Co3CuAu4In4 (P2/m) by r2SCAN meta-GGA → mean nearest-neighbour (NN) distance of copper for a coordination number of 10 2.702 angstrom, mean nearest-neighbour (NN) distance of cobalt for a coordination number of 10 2.682 angstrom